DFT results

Within r²SCAN, an In atom (neighbours O at 2.06, 2.07, 2.09 and 2.30 Å; H at 1.80 Å; nearest metal Zn at 2.98 Å; 1.8 Å from the defect) at an O vacancy holding one H (charge +1; as H on metal; the missing O was bonded to 2 In and 2 Zn; nearest metals In at 2.0 Å, Zn at 2.2 Å, In at 2.2 Å, Zn at 2.3 Å and Ga at 3.4 Å) in reduced-density amorphous InGaZnO4 (ρ = 5.24 g cm⁻³) (remark: not checked against measurements; a learned potential made the glass; without the cell's charged background, about 0.2 eV higher per unit of positive charge; with the core hole its sign may differ) is found to have an In 1s binding energy shift in the initial-state approximation, relative to the In mean in the pristine film of 0.07 eV and an initial-state ΔBE(In 1s) vs. the same atom without the defect of 0.43 eV.